Simulation summary

Within r2SCAN meta-GGA, a Si dangling bond (backed by three Si, a centre of the Pb family) near the interface of SiO2 on Si0.75Ge0.25(110) strained to the silicon lattice (0.9 Å into the Si0.75Ge0.25 from interface 1, total charge 0, reaction: Si• + H2S → Si-SH + H) (remark: one path at one site in one model; the bonds that change differ from those named; the released atom ends up bonded, not free; not checked against measurements) is found to have an ETS relative to neutral DB + H2S(g) of 0.91 eV.
the •Si≡Si3 defect near the HfO2/Si(001) interface (0.7 Å into the Si from interface 2, the lower (001) face of Si against HfO2, total charge 0, reaction: Si• + H2S → Si-SH + H) was studied in HSE06 hybrid DFT (remark: one path at one site in one model; a route with other bond changes is lower; the released atom ends up bonded, not free; not checked against measurements), where its ETS relative to neutral DB + H2S(g) equals 0.71 eV.